First-principles data

When the Mg-C pair (Mg(Si)–C(Si)) in 4H-silicon carbide (4H polytype, charge +1, spin 3/2, on the hexagonal site of Si and the quasi-cubic site of Si, about Cs symmetry, nucleus: Si with 4 C at 1.87 to 1.88 Å, 1.87 Å from the atom with the most spin) is calculated with PBEsol on HSE06 geometries (remark: the isotropic part lacks core polarization), the isotropic HFCC of ²⁹Si is 7.80 MHz and the b(²⁹Si) (A∥ = a + 2b) is 0.09 MHz.